DFT results

Crystal  Space group  Theory  Magnetic moment per atom [μB/atom]
WAg2S4  I-42m, tetragonal  r²SCAN+rVV10  0.00
GaFeIr2  Fm-3m, cubic  r2SCAN meta-GGA  1.14